Calculated properties

According to r2SCAN with a full core hole, an O atom (neighbours Ga at 1.80 Å (which has 4 O), Zn at 1.94 Å (4 O), Zn at 1.95 Å (4 O)) in InGaZnO4 (amorphous, quench rate = 3 K/ps) (quenched sample no. 1, free of defects, convolved with a 1 eV broadening function, energies calibrated on the observed peak of ZnO) (remark: not checked against measurements; a learned potential made the glass) has an O K-edge absorption cross section at the 1st of 3 peaks of 0.89 Mb, a σ_abs at O K-edge peak 2 of 3 of 1.04 Mb and an O K-edge absorption cross section at the 3rd of 3 peaks of 0.39 Mb.